First-principles data

Ba₂BiNbO₆ in No. 123, at 12 GPa
functional: PET-MAD-S 1.6 (machine-learned potential)
volume: 14.4 Å3/atom